Calculated properties

[PBEsol on HSE06 geometries] alpha-aluminum oxide in R-3c, No. 167, carbon incorporated on the aluminum sublattice (CAl), charge +3, spin 1, about C1 symmetry, nucleus: Al with 6 O at 1.83 to 1.99 Å, 1.88 Å from the atom with the most spin (remark: the isotropic part lacks core polarization): isotropic ²⁷Al hyperfine coupling a = -9.86 MHz, axial ²⁷Al hyperfine coupling b (A∥ = a + 2b) = 0.43 MHz